First-principles data

crystal & symmetry & theory & volume [Å³/atom] \\
\hline
rhombohedral Al1 Na1 O6 Sn2 & R3 & HSE06 & 11.1 \\